Simulation summary

According to PET-OMat-S (machine-learned potential), MgRh6Pt [No. 12] has a shear modulus (Hill average) of 110.6 GPa, a Young's modulus (Hill average) of 281.6 GPa, a Poisson's ratio (Hill average) of 0.273, a longitudinal speed of sound in a polycrystal of 5.428 km/s, a transverse speed of sound in a polycrystal of 3.035 km/s and an elastic Debye temperature of 412.9 K.

At the MACE-MPA-0+D3(BJ) (machine-learned potential) level, AlGa3Te3Se [No. 8] shows a shear modulus (Hill average) of 19.92 GPa, a Young's modulus (Hill average) of 49.93 GPa and a Poisson's ratio (Hill average) of 0.253.

According to EAM (force field), CoNiAl2 [I4/mmm] has a shear modulus (Hill average) of 27.40 GPa, a Young's modulus (Hill average) of 76.25 GPa, an elastic constant C11 of 187.0 GPa, an elastic constant C12 of 50.66 GPa, an elastic constant C13 of 113.8 GPa and an elastic constant C33 of 123.5 GPa.

According to PBEsol, RbCuF6 [No. 148] has a shear modulus (Hill average) of 4.69 GPa, a Young's modulus (Hill average) of 12.67 GPa, an elastic constant C11 of 21.83 GPa, an elastic constant C12 of 9.59 GPa, an elastic constant C13 of 7.28 GPa and an elastic constant C33 of 37.24 GPa.

According to MACE-MPA-0 (machine-learned potential), Mg3Y3PtAuAl [No. 174] has a shear modulus (Hill average) of 25.75 GPa, a Young's modulus (Hill average) of 68.20 GPa, an elastic constant C11 of 97.73 GPa, an elastic constant C12 of 35.23 GPa, an elastic constant C13 of 60.80 GPa and an elastic constant C33 of 72.67 GPa.

According to MACE-MPA-0 (machine-learned potential), BaCdO2 [No. 123] has a shear modulus (Hill average) of 34.66 GPa, a Young's modulus (Hill average) of 90.28 GPa, an elastic constant C11 of 120.1 GPa, an elastic constant C12 of 52.43 GPa, an elastic constant C13 of 51.87 GPa and an elastic constant C33 of 133.4 GPa.

At the MACE-MPA-0 (machine-learned potential) level, VNb2CN2 [P-3m1] shows a shear modulus (Hill average) of 132.9 GPa, a Young's modulus (Hill average) of 342.9 GPa, an elastic constant C11 of 444.8 GPa, an elastic constant C12 of 202.4 GPa, an elastic constant C13 of 195.7 GPa and an elastic constant C33 of 383.4 GPa.

According to SevenNet-l3i5 (machine-learned potential), Ti6W5Co [No. 71] has a shear modulus (Hill average) of 47.34 GPa, a Young's modulus (Hill average) of 131.2 GPa, a Poisson's ratio (Hill average) of 0.386, a longitudinal speed of sound in a polycrystal of 4.758 km/s, a transverse speed of sound in a polycrystal of 2.052 km/s and an elastic Debye temperature of 276.4 K.

At the SevenNet-0 (machine-learned potential) level, Ni9ZnAs2 [P4/mmm] shows a shear modulus (Hill average) of 35.03 GPa, a Young's modulus (Hill average) of 97.96 GPa, an elastic constant C11 of 196.2 GPa, an elastic constant C12 of 141.4 GPa, an elastic constant C13 of 141.3 GPa and an elastic constant C33 of 202.2 GPa.

According to PET-MAD-S 1.6 (machine-learned potential), InAlS3 [No. 194] has a shear modulus (Hill average) of 32.35 GPa, a Young's modulus (Hill average) of 86.20 GPa, an elastic constant C11 of 122.7 GPa, an elastic constant C12 of 86.72 GPa, an elastic constant C13 of 46.94 GPa and an elastic constant C33 of 163.8 GPa.

According to MACE-MPA-0+D3(BJ) (machine-learned potential), Ag2CdGeS2Se2 [No. 42] has a shear modulus (Hill average) of 9.99 GPa, a Young's modulus (Hill average) of 28.25 GPa, a Poisson's ratio (Hill average) of 0.414, a longitudinal speed of sound in a polycrystal of 3.586 km/s, a transverse speed of sound in a polycrystal of 1.375 km/s and an elastic Debye temperature of 159.9 K.

According to PET-OMat-S (machine-learned potential), Ni4PdAl3 [No. 123] has a shear modulus (Hill average) of 70.12 GPa, a Young's modulus (Hill average) of 184.4 GPa, an elastic constant C11 of 253.5 GPa, an elastic constant C12 of 98.43 GPa, an elastic constant C13 of 147.5 GPa and an elastic constant C33 of 200.0 GPa.

At the PET-OMat-S (machine-learned potential) level, PtPdIn4 [No. 123] shows a shear modulus (Hill average) of 25.95 GPa, a Young's modulus (Hill average) of 69.80 GPa, an elastic constant C11 of 112.6 GPa, an elastic constant C12 of 53.73 GPa, an elastic constant C13 of 58.77 GPa and an elastic constant C33 of 107.9 GPa.

According to PBEsol, Co2SiGe [P21] has a shear modulus (Hill average) of 105.0 GPa, a Young's modulus (Hill average) of 270.3 GPa, a Poisson's ratio (Hill average) of 0.287, a longitudinal speed of sound in a polycrystal of 6.591 km/s, a transverse speed of sound in a polycrystal of 3.605 km/s and an elastic Debye temperature of 534.5 K.

At the MACE-MPA-0 (machine-learned potential) level, Li2CuPS4 [I-42m] shows a shear modulus (Hill average) of 17.10 GPa, a Young's modulus (Hill average) of 44.96 GPa, an elastic constant C11 of 63.80 GPa, an elastic constant C12 of 39.12 GPa, an elastic constant C13 of 27.95 GPa and an elastic constant C33 of 51.39 GPa.

At the MACE-MPA-0 (machine-learned potential) level, Ru3Ni [No. 25] shows a shear modulus (Hill average) of 145.6 GPa, a Young's modulus (Hill average) of 375.3 GPa, a Poisson's ratio (Hill average) of 0.289, a longitudinal speed of sound in a polycrystal of 6.565 km/s, a transverse speed of sound in a polycrystal of 3.575 km/s and an elastic Debye temperature of 502.5 K.

According to SevenNet-l3i5 (machine-learned potential), LaCuO3 [No. 40] has a shear modulus (Hill average) of 42.95 GPa, a Young's modulus (Hill average) of 114.2 GPa, a Poisson's ratio (Hill average) of 0.330, a longitudinal speed of sound in a polycrystal of 5.368 km/s, a transverse speed of sound in a polycrystal of 2.704 km/s and an elastic Debye temperature of 373.1 K.

At the SevenNet-0 (machine-learned potential) level, Sr3Ge2O7 [No. 139] shows a shear modulus (Hill average) of 75.02 GPa, a Young's modulus (Hill average) of 188.1 GPa, a highest zone-centre vibration of the computed cell of 653.3 cm⁻¹, a Poisson's ratio (Hill average) of 0.254, a longitudinal speed of sound in a polycrystal of 6.320 km/s and a transverse speed of sound in a polycrystal of 3.631 km/s.

At the PET-OMat-S (machine-learned potential) level, VSnS4 [No. 82] shows a shear modulus (Hill average) of 6.41 GPa, a Young's modulus (Hill average) of 15.58 GPa, an elastic constant C11 of 13.73 GPa, an elastic constant C12 of 1.59 GPa, an elastic constant C13 of 10.46 GPa and an elastic constant C33 of 27.25 GPa.

At the PET-OMat-S (machine-learned potential) level, Mo7Cu [I4/mmm] shows a shear modulus (Hill average) of 80.78 GPa, a Young's modulus (Hill average) of 216.0 GPa, an elastic constant C11 of 342.7 GPa, an elastic constant C12 of 152.7 GPa, an elastic constant C13 of 172.3 GPa and an elastic constant C33 of 307.2 GPa.

At the MACE-MPA-0 (machine-learned potential) level, Sr5O4Se [C2/m] shows a shear modulus (Hill average) of 29.56 GPa, a Young's modulus (Hill average) of 73.30 GPa, a Poisson's ratio (Hill average) of 0.240, a longitudinal speed of sound in a polycrystal of 4.330 km/s, a transverse speed of sound in a polycrystal of 2.533 km/s and an elastic Debye temperature of 303.4 K.

According to EAM (force field), Ag8Al [No. 139] has a shear modulus (Hill average) of 29.82 GPa, a Young's modulus (Hill average) of 81.37 GPa, an elastic constant C11 of 151.3 GPa, an elastic constant C12 of 60.08 GPa, an elastic constant C13 of 88.77 GPa and an elastic constant C33 of 121.5 GPa.

At the EAM (force field) level, Fe12NiPd3 [No. 221] shows a shear modulus (Hill average) of 68.01 GPa, a Young's modulus (Hill average) of 180.9 GPa, an elastic constant C11 of 224.7 GPa, an elastic constant C12 of 153.9 GPa, an elastic constant C44 of 105.1 GPa and a Poisson's ratio (Hill average) of 0.330.

At the r2SCAN level, Cd3Mg2STe4 [No. 8] shows a shear modulus (Hill average) of 14.53 GPa, a Young's modulus (Hill average) of 39.07 GPa, a Poisson's ratio (Hill average) of 0.345, a longitudinal speed of sound in a polycrystal of 3.586 km/s and a transverse speed of sound in a polycrystal of 1.746 km/s.

At the MACE-MPA-0 (machine-learned potential) level, PrPtPdIn [No. 186] shows a shear modulus (Hill average) of 35.07 GPa, a Young's modulus (Hill average) of 93.18 GPa, an elastic constant C11 of 151.5 GPa, an elastic constant C12 of 79.87 GPa, an elastic constant C13 of 59.32 GPa and an elastic constant C33 of 124.5 GPa.

At the PBEsol level, SrY2F8 [No. 123] shows a shear modulus (Hill average) of 39.71 GPa, a Young's modulus (Hill average) of 100.7 GPa, an elastic constant C11 of 157.2 GPa, an elastic constant C12 of 52.28 GPa and an elastic constant C13 of 34.67 GPa.

At the PET-MAD-S 1.6 (machine-learned potential) level, La6As2SbBi3 [No. 12] shows a shear modulus (Hill average) of 29.88 GPa, a Young's modulus (Hill average) of 73.99 GPa, a Poisson's ratio (Hill average) of 0.238, a longitudinal speed of sound in a polycrystal of 3.504 km/s, a transverse speed of sound in a polycrystal of 2.054 km/s and an elastic Debye temperature of 209.6 K.

At the GFN1-xTB (tight binding) level, Ga4Al3As7 [No. 146] shows a shear modulus (Hill average) of 28.80 GPa, a Young's modulus (Hill average) of 74.63 GPa, a Poisson's ratio (Hill average) of 0.296, a Vickers hardness (empirical estimate) of 4.348 GPa, a longitudinal speed of sound in a polycrystal of 4.663 km/s and a transverse speed of sound in a polycrystal of 2.511 km/s.

At the MACE-MPA-0 (machine-learned potential) level, Cr7Si [I4/mmm] shows a shear modulus (Hill average) of 105.9 GPa, a Young's modulus (Hill average) of 272.3 GPa, an elastic constant C11 of 351.7 GPa, an elastic constant C12 of 156.6 GPa, an elastic constant C13 of 132.9 GPa and an elastic constant C33 of 357.1 GPa.

At the EAM (force field) level, Fe4CoPd2Ni [No. 123] shows a shear modulus (Hill average) of 48.83 GPa, a Young's modulus (Hill average) of 132.4 GPa, an elastic constant C11 of 244.5 GPa, an elastic constant C12 of 76.00 GPa, an elastic constant C13 of 137.5 GPa and an elastic constant C33 of 185.9 GPa.

At the r2SCAN level, K5CoSeO2 [No. 123] shows a shear modulus (Hill average) of 13.26 GPa, a Young's modulus (Hill average) of 34.16 GPa, an elastic constant C11 of 50.33 GPa, an elastic constant C12 of 8.31 GPa, an elastic constant C13 of 15.77 GPa and an elastic constant C33 of 65.36 GPa.

According to PBEsol, ordered Sn0.25Si0.75 [No. 115] has a shear modulus (Hill average) of 45.97 GPa, a Young's modulus (Hill average) of 114.7 GPa, an elastic constant C11 of 143.3 GPa, an elastic constant C12 of 30.43 GPa, an elastic constant C13 of 52.75 GPa and an elastic constant C33 of 122.0 GPa.